Computed values

With RPBE//rev-vdW-DF2, we obtain for the reaction Mo(CH2CHCH2)Cp(CO)2* → Mo(CH2CHCH)Cp(CO)2* + H* on Mo(110) precovered with 4.6 H per nm² (lateral cell area: 1.75 nm²) (remark: a bond is so stretched that an adsorbate may be little more than its pieces; an adsorbed state may be short-lived) a barrier height from the adsorbed reactant to the transition state of 0.63 eV. Calculations on Co(CO)(NO)(PH$_{3}$) → Co(CO)(PH$_{3}$) + NO (gas phase) with CCSD(T)//ωB97X-D3(BJ) (remark: not checked against measurements; some of this molecule's thresholds have a large triples correction) yield an energy required to break the bond at T = 0 K of 1.85 eV. Calculations on the Ti_Si substitution in the TiN(001)/amorphous SiO$_{2}$/TiN(001) sandwich containing 1.7 extra O per nm² (d = 2.1 Å from the electrode's outermost plane, interface 1, 1 N + 3 O coordination, 8.6×10¹³ cm^-2) with HSE (remark: one site in one model; a hybrid's energy for a metal is a doubtful reference; not checked against measurements) yield a formation energy at the electrode's Fermi level (against hcp Ti and Si) of -1.52 eV. Calculations on the reaction SiH2Cl2(g) → SiHCl2* + H* (dissociative adsorption) at the two atoms of one dimer (bare Si and bare Si) on clean Si(001)-2x1, one P in the nearest non-bonded like site of the top layer (lateral cell area of 2.36 nm²) with transition-state theory on r²SCAN+rVV10 (remark: this method missed its lab check on barriers) yield a log10(rate/s⁻¹) per free site from the gas at 1 Torr, 400 °C of 2.3, a log10(rate/s⁻¹) per free site from the gas at 1 Torr, 600 °C of 2.2, a log10(rate/s⁻¹) per free site from the gas at 1 Torr, 800 °C of 2.1, a log10(rate/s⁻¹) per free site from the gas at 1 Torr, 1000 °C of 2.0, a log10 of the surface reaction rate constant in s⁻¹, starting from the adsorbed state, at 400 °C of 9.8 and a log10 of the surface reaction rate constant in s⁻¹, starting from the adsorbed state, at 600 °C of 10.1. Calculations on C on O's site next to a vacancy of O in monoclinic ZrO2 (P21/c) (charge -1, spin 1/2, on the O site with 4 Zr at a mean 2.21 Å and the O site with 3 Zr at a mean 2.09 Å, about C1 symmetry, nucleus: O with 3 Zr at 2.04 to 2.16 Å, 3.79 Å from the atom with the most spin) with HSE yield a l = 1 component of the spin population in the atom's PAW sphere of 0.006 electrons. Calculations on the gas-phase reaction Ru(cymene) + Si(OH)(NH2)3 → RuH(OSi(NH2)3)(cymene) (second reactant: a molecular model of a silanol on nitride; surface modeled: silicon nitride; cymene: p-cymene) with r²SCAN-D4//ωB97X-D3(BJ) (ωB97X-V for some structures) (remark: not checked against measurements; another of the model's groups binds in the highest saddle, which may lie too low) yield an enthalpic barrier at 298 K from infinitely separated reactants along the triplet reaction path of -53.7 kJ mol⁻¹. With r²SCAN+rVV10, we obtain for the reaction C4H12NOSi* + H2O → C4H13NOSi + OH* at a full inhibitor layer of bis(dimethylamino)dimethylsilane (bound by SiMe2(NMe2)2 + H* → SiC4H12N* + C2H7N; 2.0 per nm²) on amorphous TiO$_{2}$ with 4.1 OH/nm² (slab cell with a surface area of 1.46 nm²) (remark: this method missed its lab check on layers' densities and losses; a higher saddle may lie on the way; one patch of a glass that a learned potential made) an activation barrier from the adsorbed state of 1.15 eV and an apparent activation energy relative to the separated reactants of 0.35 eV. With r²SCAN, we obtain for fluorine interstitial defect in a-In-Ga-O, In/Ga = 1/5 (charge state -1, fluoride ion, bond lengths F–Ga 1.95 Å and F–In 2.28 Å) (remark: a learned potential made the glass) a highest harmonic LVM wavenumber of the defect in a rigid host of 400 1/cm and a net atomic charge of that F from Bader analysis of -0.81 e. Calculations on migration of the P$_{Si}$–V$_{Si}$ pair in MnP-type NiSi (Pnma) (path: the lowest for long-range travel) with GGA-PBEsol (remark: not checked against measurements) yield a migration energy ΔE$_{m}$ of 1.60 eV. With HSE06 on r²SCAN geometries, we obtain for a Ga atom (neighbours O at 1.81, 1.85, 1.88 and 1.94 Å; nearest metal Zn at 2.82 Å; 2.52 Å from the defect) at interstitial H (charge 0; as H on metal; nearest metals Zn at 1.8 Å, Zn at 1.8 Å, Ga at 2.5 Å, Zn at 2.9 Å and Zn at 3.0 Å) in amorphous In-Ga-Zn-O (In:Ga:Zn = 1:1:2) (remark: a learned potential made the glass; the structure isn't a minimum in HSE06; this form is never the stable one in HSE06) a s contribution to the local spin moment in the PAW sphere of -0.003 electrons, a p contribution to the atom's net spin in its projector augmented-wave (PAW) sphere of -0.005 electrons and a d contribution to the atomic spin moment inside the PAW sphere of -0.001 electrons. Calculations on the gas-phase reaction CrO2Et2 → CrO2Et + Et with a collision-limit estimate on ωB97M(2)//PBE0-D3(BJ) (remark: not checked against measurements) yield an upper bound on log10(k∞/s⁻¹) at 200 °C of -4.9, an upper bound on log10(k∞/s⁻¹) at 300 °C of -0.6 and an upper bound on log10(k∞/s⁻¹) at 400 °C of 2.5. Calculations on the reaction CH3C(CH2)NCCHN* → CH3C(CH)NCCHN* + H* on Co/Si-terminated CoSi(100) with optB88-vdW//rev-vdW-DF2 (remark: the same calculation in rev-vdW-DF2 missed its lab check) yield a barrier height from the adsorbed reactant to the transition state of 0.77 eV. With r²SCAN, we obtain for an O atom (bonded to 1 In and 3 Zn; 3.44 Å from the defect) at interstitial H (charge -1; as H on metal; nearest metals Zn at 1.6 Å, Zn at 1.7 Å, Zn at 2.7 Å, Zn at 2.7 Å and Zn at 2.8 Å) in indium zinc oxide (amorphous, 1 In per 5 Zn) (remark: such values missed their lab check; a learned potential made the glass; usually not the lowest form at this charge; the sign means little, as η is near 1) a ¹⁷O quadrupole coupling C_Q (eQV_zz/h) of -2.75 MHz and a η$_{Q}$ of 0.90. With r²SCAN+rVV10 on rescaled r²SCAN geometries, we obtain for interstitial S (S$_{i}$) diffusion in Rh (Fm$\bar{3}$m) (remark: not checked against measurements; the small cell strains the saddle, raising its energy) a migration energy for three-dimensional diffusion excluding zero-point energy of 1.88 eV and a 3D diffusion barrier with r2SCAN zero-point correction of 1.86 eV. Calculations on Al-site Bi in AlN (net charge +2 per defect, number density 1 x 10^20/cm^3, scattering by free charge carriers excluded) with r²SCAN + T-matrix and Boltzmann transport (remark: this method missed its lab check on dopants that give free carriers) yield an average phonon-defect scattering rate at 2 THz due to the mass difference only of 11 ns⁻¹, an average phonon-defect scattering rate at 3 THz due to the mass difference only of 260 ns⁻¹, an average phonon-defect scattering rate at 4 THz due to the mass difference only of 450 ns⁻¹, an average phonon-defect scattering rate at 6 THz due to the mass difference only of 81 ns⁻¹, an average phonon-defect scattering rate at 8 THz due to the mass difference only of 56 ns⁻¹ and an average phonon-defect scattering rate at 12 THz due to the mass difference only of 77 ns⁻¹. Calculations on the gas-phase dissociative ionization e⁻ + SiCl3(NEtMe) → SiCl3⁺ + NEtMe + 2 e⁻ with B2GP-PLYP-D3(BJ)//ωB97X-D3(BJ) (remark: not checked against measurements) yield a thermodynamic energy threshold E$_{thr}$ at 0 K of 11.98 eV. With optB88-vdW//rev-vdW-DF2, we obtain for F atom transfer from adsorbed CH$_{3}$F to the Si-terminated Mo$_{3}$Si(110) surface, leaving CH$_{3}$* (remark: not checked against measurements) a ΔE$_{rxn}$ (species adsorbed separately) of -1.86 eV. Calculations on disorder due to antisite defects in NbSi$_{2}$ (P6$_{2}$22) (long-range order parameter S = 0.50, with 1 fully ordered and 0 fully disordered) with r²SCAN on PBEsol geometries (remark: the lattice partly rebuilt itself on relaxing; not fully relaxed) yield an electronic density of states at the Fermi energy, N(E$_{F}$) of 0.37 states/(eV atom) and an excess energy per atom over the defect-free crystal of 0.377 eV per atom. Calculations on the C–N complex (C$_{O}$–N$_{O}$) in monoclinic HfO$_{2}$ (P2$_{1}$/c) (charge 0, spin 1/2, on the O site with 4 Hf at a mean 2.20 Å and the O site with 3 Hf at a mean 2.08 Å, about C1 symmetry, nucleus: Hf with 6 O at 2.02 to 2.36 Å and 1 C at 2.31 Å, 2.31 Å from the atom with the most spin) with HSE (remark: this charge is never the stable one) yield a spin-up minus spin-down electron count in the atom's Voronoi cell of 0.034 electrons and an integrated d spin density inside the atomic PAW sphere of 0.026 electrons. With transition-state theory on r²SCAN+rVV10, we obtain for the reaction Mg-O + HF → Mg-F + H-O of one molecule with one Mg-O bond in amorphous MgSiO3 (at one 2.02 Å bond picked for a low product, with the attacked Mg bonded to 5 O, and the leaving O to 1 Si and 2 Mg at angles of 91° and 137° to the bond) (remark: not checked against measurements; a learned potential made the glass; other bonds change too; rough, as the saddle's unstable mode wasn't resolved; a higher saddle may lie on the way; no tunnelling or back reaction) a log10 of the frequency factor in s⁻¹ at 25 °C, zero-point term included of 12.6, a log10 of the frequency factor in s⁻¹ at 400 °C, zero-point term included of 12.8 and a log10 of the frequency factor in s⁻¹ at 900 °C, zero-point term included of 12.9. With r²SCAN ΔSCF, we obtain for an In atom (neighbours O at 2.09, 2.11, 2.17, 2.18, 2.21 and 2.47 Å; nearest metal Zn at 2.77 Å) in a-InGaZnO$_{4}$ (low density, 5.53 g/cc) (quenched sample no. 2, free of defects) (remark: not checked against measurements; a learned potential made the glass) an In 3d BE shift vs. mean In BE of the defect-free film of 0.18 eV. With HSE, we obtain for a trivalent silicon defect (neighbors: 2 Ge + 1 Si) near the interface of Si-lattice-matched strained Si$_{0.75}$Ge$_{0.25}$(001) with a HfO$_{2}$-on-SiO$_{2}$ dielectric (0.6 Å into the Si0.75Ge0.25 from interface 4, the lower (001) face of Si0.75Ge0.25 against SiO2, total charge 0, reaction: Si-H + H′2 → Si-H′ + HH′) (remark: one path at one site in one model; more than one step, with one saddle converged; this method missed its lab check) an E$_{a}$,fwd of 2.83 eV and a back-reaction barrier, E$_{b}$,rev of 2.83 eV. Calculations on the reaction Ru(Cp)* → Ru* + (Cp)* on Ru(0001) with harmonic transition-state theory on optB88-vdW//rev-vdW-DF2 (remark: the same calculation in rev-vdW-DF2 missed its lab check on barriers; DFT didn't follow the whole path) yield a log10 of the rate constant of the forward reaction in s⁻¹ at 200 °C of 2.0, a log10 of the rate constant of the forward reaction in s⁻¹ at 300 °C of 3.6, a log10 of the rate constant of the forward reaction in s⁻¹ at 400 °C of 4.8 and a lg(k$_{rev}$/s⁻¹) at 300 °C, site-normalised, unit coverages of 4.5. With rev-vdW-DF2//r²SCAN+rVV10, we obtain for the reaction O-H* + MoCp2H2 → O-MoH2(C5H5)* + CpH (with that O pulled off the surface; MoCp2H2 = bis(cyclopentadienyl)dihydridomolybdenum) on Cu$_{2}$O(100) slab with 5.6 bridge-bonded OH per nm² (native Cu oxide model) (slab cell with a surface area of 1.43 nm²) (remark: r2SCAN+rVV10 missed its lab check on barriers) an activation barrier from the adsorbed state of 1.87 eV and an apparent activation energy relative to the separated reactants of 1.01 eV.